Simulation summary

OH⁻-mediated Al–O bond scission in the Al2O3 model cluster Al(OH)F(H2O)-OAl(OH)2(H2O) in water, 3 extra explicit H2O, [etchant] = 1 M, hydrolysis pathway | LC-ωPBE-D3(BJ)/SMD//B3LYP-D4 (remark: this method missed its lab check; the change with temperature is unreliable; the metal has fewer neighbors than in many solids, so may react far more easily than its film; the metal may hold too few waters; ωB97M-V's barriers on metals are below measured ones; forms with a further bridge, which can be much lower, were left out) | log10 of the pseudo-first-order Eyring rate constant per bond in s⁻¹ at 80 °C and 1 mol/L etchant: 8.1
the aqueous cleavage of the Si-N bond of Si(NHSiH3)2F-NHSiH3 (a cluster model of silicon nitride) by two HF, 3 further explicit waters, etchant at 1 mol/L, its parts already together, associative path | r2SCAN-D4/SMD//B3LYP-D4 (remark: this method missed its lab check; the change with temperature is unreliable; ωB97M-V's Si-N barriers are far below those from measured etch rates) | common logarithm of the transition-state theory (TST) rate per bond per second with 1 molar pre-associated etchant at 80 °C: 5.2
cleavage of the Si-N bond in Si(OH)3-NH2 (a Si3N4 model cluster) by aqueous F⁻, associative pathway, 4 additional explicit waters, etchant concentration 1 mol/L | r2SCAN-D4/SMD//B3LYP-D4 (remark: this method missed its lab check; the change with temperature is unreliable; ωB97M-V's Si-N barriers are far below those from measured etch rates) | log10 of the pseudo-first-order Eyring rate constant per bond in s⁻¹ at 80 °C and 1 mol/L etchant: 5.9
aqueous reaction between the OH⁻ anion and SiH(SiH3)2-H (a cluster analogue of silicon) that breaks the Si–H bond, no further explicit waters, etchant at 1 mol/L, associative path | LC-ωPBE-D3(BJ)/SMD//B3LYP-D4 (remark: this method missed its lab check; the change with temperature is unreliable; with so few waters the separated reactants lie too high, so the etchant seems too reactive) | log10 of the pseudo-first-order Eyring rate constant per bond in s⁻¹ at 80 °C and 1 mol/L etchant: 7.3
aqueous cleavage of the Si-O bond of SiF2-O in the ring SiF2O(SiH2O) (a cluster model of strained SiO2) by acid hydrolysis with H3O⁺, associative pathway, 3 additional explicit waters, etchant concentration 1 mol/L | ωB97M-V/C-PCM//B3LYP-D4 (remark: this method missed its lab check; the change with temperature is unreliable; rough, as its top isn't a saddle; probably too high, as the hydronium must stay beside the bond) | log10 of the pseudo-first-order Eyring rate constant per bond in s⁻¹ at 80 °C and 1 mol/L etchant: 5.7 | log10 of the pseudo-first-order Eyring rate constant per bond in s⁻¹ at 160 °C and 1 mol/L etchant: 5.5
aqueous Ge(OH)3-OSiH3 + NH3 reaction (Ge–O cleavage, SiGe oxide cluster model), associative pathway, 3 additional explicit waters, etchant concentration 1 mol/L | PBE0-D3(BJ)/SMD//B3LYP-D4 (remark: this method missed its lab check; the change with temperature is unreliable) | log10 of the pseudo-first-order Eyring rate constant per bond in s⁻¹ at 80 °C and 1 mol/L etchant: 0.9
the aqueous cleavage of the Ga-N bond of Ga(OH)2(H2O)-NHGa(OH)2(H2O) (a cluster model of GaN) by H2PO4⁻, 3 further explicit waters, etchant at 1 mol/L, a path on which the metal first binds the new group | LC-ωPBE-D3(BJ)/SMD//B3LYP-D4 (remark: this method missed its lab check; the change with temperature is unreliable; the metal has fewer neighbors than in many solids, so may react far more easily than its film; the metal may hold too few waters; ωB97M-V's barriers on metals are below measured ones; forms with a further bridge, which can be much lower, were left out) | log10 of the pseudo-first-order Eyring rate constant per bond in s⁻¹ at 80 °C and 1 mol/L etchant: 3.2 | log10 of the pseudo-first-order Eyring rate constant per bond in s⁻¹ at 160 °C and 1 mol/L etchant: 4.8
the aqueous cleavage of the Si-O bond of SiF3-OPO(OH)2 (a cluster model of phosphosilicate glass) by F⁻, 3 further explicit waters, etchant at 1 mol/L, associative path | PBE0-D3(BJ)/SMD//B3LYP-D4 (remark: this method missed its lab check; the change with temperature is unreliable) | log10 of the pseudo-first-order Eyring rate constant per bond in s⁻¹ at 80 °C and 1 mol/L etchant: 8.0